## CdZnSe2 (space group R3m)
PET-OMat-S (machine-learned potential) results
E_form: -0.6 eV per atom

## NbScSr2O6 (space group Pmm2)
MACE-MPA-0 (machine-learned potential) results
min. optical phonon freq. at Γ (imag. as negative): -115.2 cm⁻¹

## MnCdSSe (space group R3m)
SevenNet-0 (machine-learned potential) results
GH: 24.83 GPa
isotropic Young's modulus in the Voigt–Reuss–Hill (VRH) scheme: 66.76 GPa
elastic stiffness coefficient c11: 109.3 GPa
elastic stiffness coefficient c12: 57.00 GPa
elastic stiffness coefficient c13: 49.53 GPa
elastic stiffness coefficient c33: 113.5 GPa

## MnF2, sheet
HSE06 results
calculated bandgap: 4.9 eV

## vacancy-ordered double perovskite rubidium hexachlorotitanate(IV), at the lattice parameters of K2TiCl6
GW (G0W0@PBE) results
calculated minimum direct band gap: 4.672 eV

## HfTi5N6 (space group P-1)
PBE results
remark: doubtful: it relaxed to a cell whose proportions differ from the given one's by over 8%
E_form: -1.7 eV per atom

## Sn8AuPd (space group C222), +1.6% uniaxial deformation along [010], cell otherwise fixed
PBEsol results
average nearest-neighbor distance: 2.804 Å
shortest Au nearest-neighbour distance: 2.865 Å
distance from gold to the furthest atom in its first coordination sphere: 2.898 Å

## Sc2RbCsSe4 (space group C2/m), under uniaxial strain of -1% in the [001] direction
LDA results
remark: doubtful
CBM effective mass: 0.61 mₑ

## cubic perovskite VPbO3, FM
PBE results
E_form: -1.9 eV per atom

## Ga3AlCdMgO8 (space group R3m)
WC results
remark: doubtful: it includes the strain energy of another functional's geometry
E_form: -2.1 eV per atom

## Pb3SnRu2O9 (space group P4/mmm)
SevenNet-0 (machine-learned potential) results
volume: 13 Å³/atom

## Hf6TaNbC8 (space group C2/m)
LAK results
density of electronic states g(E) within roughly 0.4 eV on either side of the Fermi level: 0.190 states/eV per atom

## CaSr2F6 (space group Immm), +3.6% equibiaxial strain in (001)
PET-MAD-S 1.6 (machine-learned potential) results
energy relative to the unstrained structure: 14.51 meV per atom
average of the two in-plane principal stresses (tension taken as positive): 4.065 GPa

## ordered In0.5Ga0.5Se (space group P4/mmm)
PET-MAD-S 1.6 (machine-learned potential) results
elastic stiffness coefficient c44: 21.01 GPa

## ordered HgS0.5Te0.5 (space group P3m1), +0.5% equibiaxial strain in (0001)
PBEsol results
calculated bandgap: 0.0 eV

## tungsten(IV) sulfide, freestanding sheet, at the lattice parameters of WSe2
r²SCAN results
average nearest-neighbor distance: 2.443 Å
thickness between the outermost atoms: 3.034 Å
mean distance between the sulfur site and the 3 closest atoms: 2.443 Å

## Ta2Nb2CN3 (space group P4/mmm), at 8 GPa
PET-OMat-S (machine-learned potential) results
volume: 11 Å³/atom

## NbTaMgO6 (space group P-42_1m), under uniaxial strain of -0.8% in the [001] direction
PBEsol results
min. optical phonon freq. at Γ (imag. as negative): -48.79 cm⁻¹
⟨ε∞⟩: 5.528
long-wavelength index of refraction (isotropic average): 2.351
Δn (ne − no): 0.097

## InAuMn2 (space group P4/mmm), -1% equibiaxial strain in (110)
MACE-MPA-0 (machine-learned potential) results
volume: 17 Å³/atom

## GaAl4P5 (space group R3m)
PBE results
E_form: -0.6 eV per atom

## PbCaTe2 (space group P4/mmm), (001)-plane biaxial strain: +2.4%, cell clamped out of plane
PBE results
hole eff. mass (directional harmonic avg.): 0.185 mₑ
energy relative to the unstrained structure: 11.48 meV per atom
average of the two in-plane principal stresses (tension taken as positive): 2.111 GPa

## Zn4HgMgS6 (space group R3m)
LDA results
volume: 20 Å³/atom

## strontium lanthanum gallate (space group I4mm), -1.5% equibiaxial strain in (110)
PBEsol results
remark: doubtful
hole eff. mass (directional harmonic avg.): 2.159 mₑ

## SnBa2GeSe4, freestanding sheet, at the lattice parameters of Ba2SnGeS4
GLLB-SC results
remark: doubtful: the gap is so narrow that the bands may be inverted
CBM effective mass: 0.18 mₑ